Simulation summary

At the mBEEF level, CoMoGe (space group P6₃mc, no. 186) (at 6 GPa) (remark: doubtful: it includes the strain energy of another functional's geometry) shows a ΔH relative to Pnma of 102.7 meV atom⁻¹. At the RPA@r2SCAN level, hydrogen chloride (space group Fm3̄m, no. 225) (at 1.5 GPa) shows a ΔH relative to Pnma of 1327 meV atom⁻¹. At the rVV10 level, carbon disulfide (space group Pa3̄, no. 205) (at 1.5 GPa) shows a ΔH relative to Pnma of 9.18 meV atom⁻¹.